First-principles data

When Co6 Ta1 W1 (space group #123) is calculated with DFT-HSE06 (remark: doubtful: it includes the strain energy of another functional's geometry), the formation energy is 0.4 eV atom⁻¹.